formula	symmetry	case	method	remark	result
near-interface H interstitial at HfO2 on GaN(0001)	-	1.0 Å into the amorphous HfO2 from interface 1, the Ga face, (0001), of GaN against HfO2, bonded to 1 O at charge +1, bonded to 2 Hf at charge -1	HSE06	one site in one model; shallow levels aren't counted	stable charge with the Fermi level at the VBM of GaN 1 e; stable charge with the Fermi level at the CBM of GaN -1 e
single Ti adatom on clean InAs(110)	-	-	HSE06//r2SCAN+rVV10	the same calculation in r2SCAN+rVV10 missed its lab check on barriers; the adatom is metastable, as it's lower once it enters or rearranges the surface; it may sink or react before it hops; it lies within the top layers, so is no ordinary adatom; functionals disagree on its spin	hopping diffusion barrier in the easiest direction 1.280 eV
monoclinic zirconia	P21/c	Ga_Zr-Vac_O associate, charge +2, spin 1/2, on the O site with 3 Zr at a mean 2.09 Å, about C1 symmetry, nucleus: Zr with 7 O at 2.04 to 2.30 Å, 4.47 Å from the atom with the most spin	PBEsol on HSE06 geometries	the isotropic part lacks core polarization	axial ⁹¹Zr hyperfine coupling b (A∥ = a + 2b) -1.34 MHz
gaseous SnF(NH2)2	-	name: diamidofluorotin	binary-encounter-Bethe (BEB) theory on G0W0 levels//ωB97X-D3(BJ)	not checked against measurements	electron-impact ionization rate coefficient (Maxwellian electrons, kT = 2 eV) 3.2e-16 m³/s; electron-impact ionization rate coefficient (Maxwellian electrons, kT = 3 eV) 2.4e-15 m³/s; electron-impact ionization rate coefficient (Maxwellian electrons, kT = 5 eV) 1.5e-14 m³/s; electron-impact ionization rate coefficient (Maxwellian electrons, kT = 10 eV) 7.3e-14 m³/s
titanium disilicide (TiSi2)	Cmcm	titanium vacancy diffusion, self-diffusion, axes a < c < b, rich limits set by the pure elements or spontaneous vacancies, ignoring other compounds	r²SCAN	this method missed its lab check; an upper bound; diffusion in real samples may be far faster	activation energy of diffusion with equilibrium vacancies (Ti-rich) 8.24 eV; activation energy of diffusion with equilibrium vacancies (Si-rich) 6.83 eV
a-In–Ga–Zn–O with cation ratio In:Ga:Zn = 2:1:2	-	Zn atom (neighbours O at 1.91, 1.93 and 2.05 Å; H at 1.70 Å; nearest metal Zn at 2.52 Å; 1.7 Å from the defect) at an O vacancy holding one H (charge +1; as H on metal; the missing O was bonded to 1 In and 3 Zn; nearest metals Zn at 1.9 Å, Zn at 2.3 Å, Zn at 2.5 Å, In at 2.8 Å and Zn at 3.8 Å)	r2SCAN ΔSCF	not checked against measurements; a learned potential made the glass; without the cell's charged background, about 0.2 eV higher per unit of positive charge	core-level Zn 2p binding-energy shift (relative to its element's mean in the defect-free film) 0.36 eV
a-In–Ga–Zn–O with cation ratio In:Ga:Zn = 1:4:1	-	O atom (of a hydroxyl; neighbours Ga at 1.84 Å (which has 4 O), Zn at 2.05 Å (4 O); H at 0.981 Å; 0.98 Å from the defect) at interstitial H (charge +1; as a hydroxyl; nearest metals Ga at 2.4 Å, Zn at 2.5 Å, Ga at 3.1 Å, Ga at 3.2 Å and Ga at 3.3 Å), 1 eV broadening, energy scale calibrated to ZnO's measured peak	LAK with a full core hole on r2SCAN geometries	such values missed their lab check; a learned potential made the glass; includes a lasting rearrangement of the glass	onset of the O K-edge absorption (where the cross-section reaches 0.25 Mb) 533.91 eV; centroid of the O K-edge absorption (over 528 to 548 eV) 539.37 eV; peak energy of the O K-edge absorption (1st of 2 peaks) 537.1 eV; peak energy of the O K-edge absorption (2nd of 2 peaks) 545.7 eV
Mn4 cluster adsorbed on clean InP(110)	-	unreacted with the surface	r2SCAN+rVV10	this method missed its lab check; may include a change of the surface itself; an atom lies within the surface; rests on an intact structure that is metastable against reacting with the surface; its magnetic state differs between methods; the flat form isn't level	energy of the heaped or upright form less the flat-lying form -0.75 eV
Ru(10-11) with one Ru atom 2.3 Å below the surface replaced by W	-	-	rev-vdW-DF2	this method missed its lab check on pure metals	substitution energy (W taken from solid W, Ru returned to solid Ru) -0.53 eV; segregation energy (from the like site 4.4 Å deep, negative if this site is favored) -0.26 eV
nitrogen diffusion along the CSL heterointerface of Ru(0001) and Ti-terminated TiN(111)	-	matched at 16:13 surface cells, rotated by 13.9°, TiN strained by 0.3% and 0.3%	r²SCAN	this method missed its lab check; an idealized interface	segregation energy from its most stable site in bulk Ru (negative if bound) -3.03 eV
transition state of the gas-phase reaction Mo(N(CH3)2)4 + Si(NH2)4 → Mo(N(CH3)2)3(NH2) + Si(NH2)3(N(CH3)2)	-	singlet path, step 1 of 2; second reactant: a molecular model of an amino group; surface modeled: silicon nitride	ωB97X-D3(BJ)	-	Mo-N distance (bond that the reaction breaks) 2.05 Å; Mo-N Mayer bond order (bond that the reaction breaks) 0.65; Si-N distance (bond that the reaction breaks) 1.78 Å; Si-N Mayer bond order (bond that the reaction breaks) 0.99; Mo-N distance (bond that the reaction forms) 2.37 Å; Mo-N Mayer bond order (bond that the reaction forms) 0.34
iridium oxide (IrO2)	P42/mnm	C_i, another low site, C takes a site of O and pushes that atom out, C next to 1 O, host O displaced off the lattice sites, 0.46 Å from the nearest ideal O site	r²SCAN	rough, from a coarse k-mesh	relaxation volume 8.1 Å³
the reaction Al(CH3)2ClF* → Al(CH3)ClF* + CH3* on Al-terminated D023-ZrAl3(110)	-	-	optB88-vdW//rev-vdW-DF2	this method puts whole depositions too far uphill	reaction energy (each species adsorbed separately) -0.09 eV
F-43m InSb containing 9.0×10²⁰ cm⁻³ of Cd_In defects (6.25% of In sites)	-	periodic array of neutral dopants, at the undoped r2SCAN+rVV10 lattice, no spin-orbit coupling	HSE06 on r2SCAN geometries	not checked against measurements	dopant scattering potential for holes (rms matrix element times cell volume, between states 0.68 Å⁻¹ apart and 0.27 eV from the band edge) 72 eV Å³
V	Im-3m	B trapped at a vacancy, B next to 14 V, including the vacancy's formation, B taken from α-rhombohedral B	RPBE on rescaled r2SCAN geometries	not checked against measurements; run without spin, though r2SCAN would give the crystal moments	solution energy (without zero-point energy) 0.46 eV
gallium phosphide (GaP)	-	I_P, in the growth that favours it most, with chemical potentials relative to the elements of -1.06 eV for I and -1.05 eV for P	r2SCAN with HSE06 band edges	not converged with the cell's size; not checked against measurements	formation energy with Fermi level at valence band top (charge +2) 0.35 eV; formation energy with Fermi level at valence band top (charge +1) 2.02 eV; formation energy with Fermi level at valence band top (charge 0) 3.77 eV; formation energy with Fermi level in mid gap 2.61 eV
atomic Mo adsorbed on Si-terminated Mo3Si(110) precovered with 11.8 Si per nm²	-	1.35 nm² cell	rev-vdW-DF2	the surface itself rearranges	net Bader charge on the adsorbate 0.23 e; work function change on adsorption 0.00 eV; highest harmonic wavenumber of the adsorbate 209 cm-1
amorphous In-Ga-Zn oxide (In:Ga:Zn = 3:1:1)	-	In atom (neighbours O at 2.10, 2.16, 2.21, 2.33 and 2.41 Å; H at 1.93 Å; nearest metal Zn at 2.85 Å; 1.93 Å from the defect) at an O vacancy holding one H (charge 0; as H on metal; the missing O was bonded to 2 In and 1 Zn; nearest metals In at 1.9 Å, Zn at 2.0 Å, In at 2.5 Å, Ga at 3.3 Å and In at 3.5 Å)	r²SCAN	not checked against measurements; a learned potential made the glass; it may ionize in a larger cell; this method's Ga and In couplings were 30 to 70% too small in two measured radicals; the isotropic part lacks core polarization; this form is never the stable one in HSE06	isotropic ¹¹⁵In hyperfine coupling 206 MHz; principal ¹¹⁵In hyperfine value (smallest in size) 194 MHz; principal ¹¹⁵In hyperfine value (middle in size) 196 MHz; principal ¹¹⁵In hyperfine value (largest in size) 226 MHz
LaF3(0001)	-	ligand transfer F* + GaCl3 → Cl* + GaFCl2, which hands Cl to a top La atom (originally bonded to 9 F), 1.33 nm² cell	RPBE//r2SCAN+rVV10	r2SCAN+rVV10 missed its lab check on barriers; a higher saddle may lie on the way; a lower path may exist; a more strongly bound state lies off this path	overall barrier (largest rise from any state to a later one, desorption included) 1.23 eV
amorphous indium zinc oxide with an atomic In:Zn ratio of 5:1	-	O atom (bonded to 3 In; 3.14 Å from the defect) at interstitial H (charge +1; as a hydroxyl; nearest metals In at 2.6 Å, In at 2.8 Å, In at 2.9 Å, In at 2.9 Å and In at 3.1 Å)	r²SCAN	such values missed their lab check; a learned potential made the glass; the sign means little, as η is near 1	quadrupole coupling C_Q of ¹⁷O 4.74 MHz; field-gradient asymmetry η 0.94
rock-salt ZnO doped with 33.3 at.% Mn (cation basis)	-	stress-free, one quasi-random Zn32Mn16O48 cell	HSE06 on r2SCAN+rVV10 geometries	this method missed its lab check; a structure has almost no gap, so the k-mesh may be too coarse	calculated band gap (counting any defect levels) 0.9 eV
amorphous indium zinc oxide with an atomic In:Zn ratio of 1:2	-	O atom (bonded to 4 Zn; 3.35 Å from the defect) at an O vacancy (charge 0; the missing O was bonded to 1 In and 2 Zn; nearest metals Zn at 1.6 Å, Zn at 1.6 Å, In at 1.9 Å, Zn at 3.3 Å and Zn at 3.4 Å)	LAK on r2SCAN geometries	such values missed their lab check; a learned potential made the glass	quadrupole coupling C_Q of ¹⁷O 4.01 MHz
H_i in a-InGaSnZnO (In:Ga:Sn:Zn = 2:1:1:2)	-	mean over sites	HSE06 (relaxed in HSE06)	a learned potential made the glass; not checked against measurements; only 9 of 18 sites gave a value; in r2SCAN it would probably ionise first at some sites; a larger cell would probably lower r2SCAN's barrier at most sites	lowest single-hop barrier (charge -1, from H on metal to a hydroxyl) 1.16 eV
Ag interstitial in a-Ru50Zr50	-	relaxed from the largest voids, mean over sites	r²SCAN	this method missed its lab check; a learned potential made the glass; single hops understate the barrier to diffusion	barrier of the easiest single hop 1.10 eV